First-principles data

Calculations on a Cl atom (in Cl5Si2; bonded to Si; one of 5 alike) of reacted Si2Cl6 (split into Cl5Si2 (on P) and Cl (on In)) on clean InP(110) (coverage 0.68 per nm²) with r2SCAN on r2SCAN+rVV10 geometries (remark: other products may be lower) yield a ground-state Bader charge of Cl of -0.74 e, a final-state partial charge on Cl from Bader analysis, including the charge of the core hole of -0.01 e, a Bader electrons gained by the adsorbate upon core-hole creation (overestimates the charge transfer) of 0.34 and a full span of initial-state Cl 2p3/2 XPS shifts within the set of like atoms (highest − lowest) of 0.51 eV. Calculations on a Cl atom (in Cl4W; bonded to W, and to Ni of the surface; Cl-W 2.35 Å, Cl-surface Ni 2.43 Å) of reacted WCl5 (split into Cl4W (on Ni and Si) and Cl (on Si)) on pristine (010) facet of Pnma NiSi (smallest lattice constant b) (coverage 0.89 per nm²) with r2SCAN on r2SCAN+rVV10 geometries (remark: the thin slab distorts; the surface is metastable, as it has a lower form; other products may be lower) yield a ground-state Bader charge of Cl of -0.54 e, a final-state partial charge on Cl from Bader analysis, including the charge of the core hole of -0.02 e and a Bader electrons gained by the adsorbate upon core-hole creation (overestimates the charge transfer) of 0.68. Calculations on a Cl atom (in Cl5Ga2; bonded to Ga; accepting an H bond from O; Cl-Ga 2.18 Å; one of 2 alike) of the adsorbed product of the step O-H* + Ga2Cl6 → O-Ga2Cl5* + HCl on hydroxylated α-Al2O3(0001), with 15.3 bridging OH per nm² (coverage 0.73 per nm²) with r2SCAN on r2SCAN+rVV10 geometries (remark: the product may have lower forms) yield a ground-state Bader charge of Cl of -0.60 e, a final-state partial charge on Cl from Bader analysis, including the charge of the core hole of 0.10 e, a Bader electrons gained by the adsorbate upon core-hole creation (overestimates the charge transfer) of 0.16 and a full span of initial-state Cl 2p3/2 XPS shifts within the set of like atoms (highest − lowest) of 0.09 eV. With r2SCAN on r2SCAN+rVV10 geometries, we obtain for a Cl atom (in Cl4Ta; bonded to Ta, and to Zn of the surface; one of 2 alike) of reacted TaCl5 (split into Cl4Ta (on F, O and Zn) and Cl (on Zn)) on fluorinated wurtzite ZnO(10-10), with 11.9 F per nm² (coverage 0.75 per nm²) (remark: the surface is metastable, as it has a lower form; other products may be lower) a ground-state Bader charge of Cl of -0.57 e, a final-state partial charge on Cl from Bader analysis, including the charge of the core hole of 0.09 e, a Bader electrons gained by the adsorbate upon core-hole creation (overestimates the charge transfer) of 0.33 and a full span of initial-state Cl 2p3/2 XPS shifts within the set of like atoms (highest − lowest) of 0.27 eV. With r2SCAN on r2SCAN+rVV10 geometries, we obtain for a Cl atom (in Cl3Ti; bonded to Ti, and to Ti of the surface; one of 2 alike) of the adsorbed product of the step TiCl4 → TiCl3* + Cl* on bare r-TiO₂(110) (rutile phase) (coverage 0.87 per nm²) (remark: the product may have lower forms) a ground-state Bader charge of Cl of -0.61 e, a final-state partial charge on Cl from Bader analysis, including the charge of the core hole of 0.04 e and a Bader electrons gained by the adsorbate upon core-hole creation (overestimates the charge transfer) of 0.27. With r2SCAN on r2SCAN+rVV10 geometries, we obtain for a Cl atom (in Cl2Sn; bonded to Sn, and to Si of the surface; one of 2 alike) of reacted SnCl4 (split into Cl2Sn (on Co and Si) and 2 × Cl (on Co and Si)) on bare CoSi₂(111) slab whose topmost trilayer is Si–Co–Si (coverage 0.91 per nm²) (remark: other products may be lower) a ground-state Bader charge of Cl of -0.72 e, a final-state partial charge on Cl from Bader analysis, including the charge of the core hole of -0.09 e and a Bader electrons gained by the adsorbate upon core-hole creation (overestimates the charge transfer) of 0.51. Calculations on a Cl atom (bonded to Mo; Cl-Mo 2.29 Å) of intact adsorbed MoOCl4 on bare, unpassivated (1̄11) surface of the monoclinic polymorph of ZrO₂ (coverage 0.75 per nm²) with r2SCAN on r2SCAN+rVV10 geometries (remark: partly dissociated, with a bond stretched by over 18%) yield a ground-state Bader charge of Cl of -0.44 e. Calculations on a Cl atom (bonded to Ta; Cl-Ta 2.25 Å) of intact adsorbed TaCl5 on bare Si0.5Ge0.5(100), with buckled dimers (p(2×2)) (coverage 0.82 per nm²) with r2SCAN on r2SCAN+rVV10 geometries (remark: one random arrangement of the alloy; partly dissociated, with a bond stretched by over 18%; less sure, as electrons probably drifted into a level that the hole pulls down) yield a final-state partial charge on Cl from Bader analysis, including the charge of the core hole of 0.10 e and a Bader electrons gained by the adsorbate upon core-hole creation (overestimates the charge transfer) of 0.38. With r2SCAN, we obtain for the Cl interstitial (Clᵢ) in Ni₃Si (trinickel silicide) (Pm3̄m, #221) (another low site, Cl next to 6 Ni, host Ni displaced off the lattice sites, 1.15 Å from the nearest ideal Ni site) a QTAIM atomic charge q(Cl) of -0.61 e and a QTAIM atomic basin volume of Cl of 11.9 Å³. With r2SCAN on r2SCAN+rVV10 geometries, we obtain for a Cl atom (bonded to Mo; Cl-Mo 2.25 Å; one of 2 alike) of intact adsorbed MoOCl4 on Si(100)-(2×1) with two H atoms per dimer, one at each end (coverage 0.85 per nm²) (remark: partly dissociated, with a bond stretched by over 18%; at best metastable, as a reacted form is lower; a bond of the surface opens; less sure, as electrons probably drifted into a level that the hole pulls down) a final-state partial charge on Cl from Bader analysis, including the charge of the core hole of 0.11 e and a Bader electrons gained by the adsorbate upon core-hole creation (overestimates the charge transfer) of 0.19. Calculations on a Cl atom (bonded to Si, and to Si of the surface) of intact adsorbed SiMe3Cl on bare (101̄0)-oriented β-Si₃N₄ surface (coverage 0.76 per nm²) with r2SCAN on r2SCAN+rVV10 geometries (remark: at best metastable, as a reacted form is lower) yield a ground-state Bader charge of Cl of -0.77 e, a final-state partial charge on Cl from Bader analysis, including the charge of the core hole of -0.05 e and a Bader electrons gained by the adsorbate upon core-hole creation (overestimates the charge transfer) of 0.16. Calculations on a Cl atom (in AlCl; bonded to Al; accepting an H bond from O) of the adsorbed product of the step O-H* + O-AlCl2* → (O)2AlCl* + HCl (earlier: AlCl3 monomer binds at O-H and loses Cl as HCl) on InGaZnO₄ (amorphous, 6.9 surface OH per nm²) (coverage 0.86 per nm²) with r2SCAN on r2SCAN+rVV10 geometries (remark: one small patch, and a learned potential made the glass; the surface is metastable, as it has a lower form; the product may have lower forms) yield a ground-state Bader charge of Cl of -0.81 e, a final-state partial charge on Cl from Bader analysis, including the charge of the core hole of 0.02 e and a Bader electrons gained by the adsorbate upon core-hole creation (overestimates the charge transfer) of 0.17.